DFT results

Compound; Space group; System; Method; Remark; Hole mass (harmonic mean over directions) [m_e]
BaSrTi2O6; P4mm; +3% biaxial strain in the (001) plane; DFT-PBEsol; doubtful; 1.182